tetragonal Pd5TiSb (space group P4/mmm), V_Pd^0 center (10-fold site), pure-element reservoirs, 28-atom supercell by r2SCAN+D3(BJ) (remark: doubtful: it includes the strain energy of another functional's geometry) -> E_form 1.76 eV
Zr3TiAs4 (space group P3m1), neutral As vacancy (site 1 of 4), 32-atom cell, from the pure elements by HSE06 (remark: doubtful: it includes the strain energy of another functional's geometry) -> E_form 3.79 eV
triclinic NiTeO4 (space group P-1), O_i^0 center, pure-element reservoirs, 36-atom supercell by HSE06 (remark: doubtful: it includes the strain energy of another functional's geometry) -> E_form 3.10 eV
tetragonal MgK2Cl2I2 (space group I4/mmm), H_i^0 center, pure-element reservoirs, 35-atom supercell by MACE-MPA-0 (machine-learned potential) -> E_form 1.77 eV
TaNiGe (space group P-62m), neutral Ge vacancy (next to 3 Ni and 6 Ta), 27-atom cell, from the pure elements by LDA (remark: doubtful: it includes the strain energy of another functional's geometry) -> E_form 2.67 eV
orthorhombic Au3Ba2Si (space group Pmm2), V_Si^0 center, pure-element reservoirs, 24-atom supercell by HSE06 (remark: doubtful: it includes the strain energy of another functional's geometry) -> E_form 0.53 eV
V2WTa2C5 (space group R3m), neutral W-on-Ta antisite (site 1 of 2), 40-atom cell, from the pure elements by SevenNet-0 (machine-learned potential) (remark: doubtful: the cells may differ in a second way, such as a distortion that only some of them made, so their differences needn't come from the stated change) -> E_form 1.21 eV
monoclinic Ga5As2Sb3 (space group Cm), V_As^0 center (site 1 of 2), pure-element reservoirs, 30-atom supercell by HSE06 (remark: doubtful: it includes the strain energy of another functional's geometry) -> E_form 3.89 eV
cubic TcCa2LiH6 (space group Fm-3m), O_i^0 center, pure-element reservoirs, 40-atom supercell by r2SCAN+rVV10 -> E_form -3.46 eV
tetragonal Au6CaGe2 (space group P4/mmm), V_Au^0 center (14-fold site), pure-element reservoirs, 36-atom supercell by HSE06 (remark: doubtful: it includes the strain energy of another functional's geometry) -> E_form 0.60 eV
trigonal Ga5RhZr3 (space group P31m), V_Zr^0 center, pure-element reservoirs, 27-atom supercell by PET-OMAD-S (machine-learned potential) -> E_form 2.72 eV
monoclinic ZnSn6CdO8 (space group Pm), V_Sn^0 center (site 6 of 6), pure-element reservoirs, 32-atom supercell by r2SCAN+D3(BJ) -> E_form 1.94 eV
rhombohedral AuPd3Ca2 (space group R-3m), Au_Pd^0 center, pure-element reservoirs, 24-atom supercell by HSE06 (remark: doubtful: it includes the strain energy of another functional's geometry) -> E_form 0.15 eV
hexagonal GaPtZr (space group P63/mmc), V_Pt^0 center, pure-element reservoirs, 36-atom supercell by GGA-PBEsol -> E_form 2.57 eV
monoclinic Ni4Fe3Mn (space group P2/m), V_Mn^0 center, pure-element reservoirs, 32-atom supercell by BEEF-vdW (remark: doubtful: it includes the strain energy of another functional's geometry) -> E_form 0.92 eV
triclinic silver(II) sulfate (space group P-1), V_O^0 center (site 2 of 4), pure-element reservoirs, 36-atom supercell by r²SCAN -> E_form 1.87 eV
tetragonal Hf2GeAs3 (space group P-4m2), V_As^0 center (5-fold site), pure-element reservoirs, 24-atom supercell by AM05 (remark: doubtful: it includes the strain energy of another functional's geometry) -> E_form 2.69 eV
triclinic Al3GaIn2Sb6 (space group P1), V_Sb^0 center (site 1 of 3), pure-element reservoirs, 36-atom supercell by LDA (remark: doubtful: it includes the strain energy of another functional's geometry) -> E_form 3.06 eV
hexagonal In2RuHf6 (space group P-62m), Ru_Hf^0 center (14-fold site), pure-element reservoirs, 27-atom supercell by PET-MAD-S 1.6 (machine-learned potential) -> E_form 0.94 eV
trigonal Sn2Ca6O (space group P-3m1), Sn_Ca^0 center, pure-element reservoirs, 27-atom supercell by HSE06 (remark: doubtful: it includes the strain energy of another functional's geometry) -> E_form 0.64 eV
trigonal VMo3S5Se3 (space group P3m1), v_S^0 center (site 2 of 5), pure-element reservoirs, 36-atom supercell by r2SCAN+D3(BJ) -> E_form 3.49 eV
Ir2Zn2B (space group P4/mbm), neutral Ir vacancy, 40-atom cell, from the pure elements by HSE06 (remark: doubtful: it includes the strain energy of another functional's geometry) -> E_form 1.63 eV
Y4As3Te (space group Pmmm), neutral Y vacancy (site 2 of 3), 32-atom cell, from the pure elements by PET-OMat-S (machine-learned potential) -> E_form 3.33 eV
tetragonal Ca8As5S (space group I-4), V_As^0 center (site 2 of 2), pure-element reservoirs, 28-atom supercell by PET-MAD-S 1.6 (machine-learned potential) -> E_form 1.87 eV